Computed values

At the rev-vdW-DF2 level, adsorbed CNH₂ on Ni(111) shows a shortest bond from adsorbate C to surface Ni of 1.85 Å, a C-N bond length within the adsorbate of 1.34 Å and a N-H bond length within the adsorbate of 1.02 Å. According to rev-vdW-DF2, the cyclo-C(CCH)CCHCHCH adsorption structure on NiAl(110) with Al/Ni surface termination has a shortest bond from adsorbate C to surface Ni of 1.95 Å, a shortest bond from adsorbate C to surface Al of 2.01 Å and a longest C-C bond length within the adsorbate of 1.49 Å. At the rev-vdW-DF2 level, CH₃N(CH₂)CHCHN(CH₂)CH₂ on Ni-terminated delta-Ni₂Si(100) (axes b < a < c) shows a shortest bond from adsorbate C to surface Ni of 2.00 Å, a longest C-N bond length within the adsorbate of 1.45 Å and a C-C bond length within the adsorbate of 1.42 Å. According to r2SCAN+rVV10, aniline adsorbed on bare NiSi(010), in the setting Pnma, whose b is the shortest axis (adsorbed as the whole molecule, 0.89 per square nanometre) (remark: the thin slab distorts; the surface is metastable, as it has a lower form) has a shortest bond from adsorbate C to surface Ni of 2.11 Å, a shortest bond from adsorbate C to surface Si of 2.01 Å, a largest change in C-C bond length on adsorption of 0.154 Å, a largest change in C-N bond length on adsorption of -0.055 Å and a largest change in C-H bond length on adsorption of 0.014 Å.